Calculated properties

[GFN1-xTB (tight binding)] B8 aluminum arsenide, uniaxial [0001] strain of +2% (remark: doubtful: it relaxed to a cell whose proportions differ from the given one's by over 8%): energy relative to the unstrained cell = 3.042 meV/atom, uniaxial stress, positive in tension = 2.454 GPa
[rVV10] Bi4Te3S3 (Pmn21), +1.5% shear strain between [010] and [100]: energy relative to the unstrained cell = 0.017 meV/atom, shear stress = 0.013 GPa
[hybrid DFT (HSE06)] tetrataenite (FeNi), uniaxial [100] strain of +3% (remark: doubtful): energy relative to the unstrained cell = 8.586 meV/atom
[DFT (PBEsol)] Mg₃STe₂ (#164), -1% biaxial strain parallel to (101̄0): energy relative to the unstrained cell = 1.657 meV/atom, mean in-plane stress, positive in tension = -1.180 GPa
[N12] Cd3HgS2Te2 (P3m1), -1% uniaxial strain along [0001]: energy relative to the unstrained cell = 0.694 meV/atom, uniaxial stress, positive in tension = -0.612 GPa
[MACE-MPA-0 (machine-learned potential)] CGeTi₂ MAX phase (#194), under biaxial strain of +1.5% in the (101̄0) plane, other dimensions fixed: energy relative to the unstrained cell = 6.268 meV/atom, mean in-plane stress, positive in tension = 4.905 GPa
[MEAM (force field)] Mn (manganese) (#166), -2% biaxial strain parallel to (0001): energy relative to the unstrained cell = 7.639 meV/atom, mean in-plane stress, positive in tension = -5.087 GPa
[revTPSS] strontium indium oxide (Sr₃InO) (#221), -2% biaxial strain parallel to (001) (remark: doubtful): energy relative to the unstrained cell = 2.960 meV/atom
[PET-OMat-S (machine-learned potential)] Cd3ZnSe4 (Amm2), +1.2% shear strain between [010] and [100]: energy relative to the unstrained cell = 0.147 meV/atom, shear stress = 0.133 GPa
[DFT (r2SCAN)] MgS₂Se₂Zn₃ (#160), uniaxial [0001] strain of -0.5%: energy relative to the unstrained cell = 0.180 meV/atom, uniaxial stress, positive in tension = -0.527 GPa
[DFT (PBEsol)] AgAuCa₂Te₆Y₂ (#38), -2% biaxial strain parallel to (001): energy relative to the unstrained cell = 5.538 meV/atom, mean in-plane stress, positive in tension = -1.625 GPa
[Hartree-Fock] BaZnO2 (P3121), -1% uniaxial strain along [1-100]: energy relative to the unstrained cell = 0.591 meV/atom, uniaxial stress, positive in tension = -1.057 GPa
[r²SCAN+D3(BJ)] MoS₄Te₄W₃ (#156), under biaxial strain of -3% in the (0001) plane, other dimensions fixed: energy relative to the unstrained cell = 29.14 meV/atom, mean in-plane stress, positive in tension = -7.743 GPa
[DFT (r2SCAN)] potassium thallium tantalum selenide (K₂TlTaSe₄) (#121), -3.6% biaxial strain parallel to (001): energy relative to the unstrained cell = 12.15 meV/atom, mean in-plane stress, positive in tension = -1.818 GPa
[PET-MAD-S 1.6 (machine-learned potential)] Ba₄OP₂ (#64), under biaxial strain of +1% in the (001) plane, other dimensions fixed: energy relative to the unstrained cell = 1.847 meV/atom, mean in-plane stress, positive in tension = 0.902 GPa
[PET-OMAD-S (machine-learned potential)] strontium silver magnesium phosphide (Sr₃Ag₂Mg₂P₄) (#164), -2% biaxial strain parallel to (101̄0): energy relative to the unstrained cell = 6.671 meV/atom, mean in-plane stress, positive in tension = -2.434 GPa
[DFT (r2SCAN)] KLa2NbO6 (C2/m), -1.5% biaxial strain in the (010) plane: energy relative to the unstrained cell = 4.761 meV/atom, mean in-plane stress, positive in tension = -3.310 GPa
[MACE-MPA-0 (machine-learned potential)] Ca₂SSe₂Sn (#44), +1.5% biaxial strain parallel to (001): energy relative to the unstrained cell = 3.207 meV/atom, mean in-plane stress, positive in tension = 1.277 GPa
[PET-MAD-S 1.6 (machine-learned potential)] Cs5F4Cl (C2/m), +3.38% shear strain between [100] and [010]: energy relative to the unstrained cell = 1.709 meV/atom, shear stress = 0.532 GPa
[r²SCAN0] As₂Ga₃In₂Sb₃ (#160), +1% biaxial strain parallel to (101̄0): energy relative to the unstrained cell = 2.548 meV/atom, mean in-plane stress, positive in tension = 1.350 GPa
[DFT (r2SCAN)] magnesium gallium aluminum oxide (Mg₂Ga₃AlO₈) (#160), under biaxial strain of -2.25% in the (0001) plane, other dimensions fixed: energy relative to the unstrained cell = 15.95 meV/atom, mean in-plane stress, positive in tension = -11.86 GPa
[PET-MAD-S 1.6 (machine-learned potential)] FeB-type hafnium monosilicide, [010]–[100] shear strain: +1.12%: energy relative to the unstrained cell = 0.835 meV/atom, shear stress = 1.458 GPa
[GFN1-xTB (tight binding)] O₅SeTi₆ (#189), under biaxial strain of +2% in the (101̄0) plane, other dimensions fixed: energy relative to the unstrained cell = 9.825 meV/atom, mean in-plane stress, positive in tension = 6.433 GPa
[MACE-MPA-0+D3(BJ) (machine-learned potential)] lead titanium fluoride (PbTiF₆) (#225), uniaxial [001] strain of +3%: energy relative to the unstrained cell = 5.984 meV/atom, uniaxial stress, positive in tension = 2.798 GPa
[PET-OMat-S (machine-learned potential)] calcium magnesium phosphide (CaMg₂P₂) (#164), uniaxial [0001] strain of -1.2%: energy relative to the unstrained cell = 0.862 meV/atom, uniaxial stress, positive in tension = -1.033 GPa
[DFT (PBEsol)] chalcopyrite CuBSe2 (I-42d), -3% uniaxial strain along [001]: energy relative to the unstrained cell = 3.946 meV/atom, uniaxial stress, positive in tension = -2.430 GPa
[vdW-DF-cx] rock-salt lead selenide (#225), +0.5% biaxial strain parallel to (110): energy relative to the unstrained cell = 0.463 meV/atom, mean in-plane stress, positive in tension = 0.491 GPa
[DFT (r2SCAN)] CdCu₂GeSe₃Te (#8), uniaxial [010] strain of +0.5%: energy relative to the unstrained cell = 0.125 meV/atom, uniaxial stress, positive in tension = 0.328 GPa
[MACE-MPA-0 (machine-learned potential)] calcium magnesium arsenide (CaMg₅As₄) (#164), -4.5% biaxial strain parallel to (101̄0): energy relative to the unstrained cell = 26.75 meV/atom, mean in-plane stress, positive in tension = -4.481 GPa
[DFT (PBEsol)] barium aluminum gallium selenide (BaAlGaSe₄) (#40), +3% [001] uniaxial strain, lateral dimensions fixed: energy relative to the unstrained cell = 6.001 meV/atom, uniaxial stress, positive in tension = 2.260 GPa
[DFT (r2SCAN)] NaH3N3C3O3Cl (R3m), -2.25% biaxial strain in the (0001) plane: energy relative to the unstrained cell = 2.820 meV/atom, mean in-plane stress, positive in tension = -1.515 GPa
[DFT (r2SCAN)] antiperovskite OPbSr₃, under biaxial strain of +2% in the (110) plane, other dimensions fixed: energy relative to the unstrained cell = 7.893 meV/atom, mean in-plane stress, positive in tension = 2.182 GPa